Computed values

ωB97M-V//ωB97X-D3(BJ) predicts that gaseous Cr(acac)⁻ (septet, anion of: (acetylacetonato)chromium) (remark: the triplet is spin-contaminated, so the true gap may differ much) has an electronic energy of the triplet relative to the septet of 0.17 eV.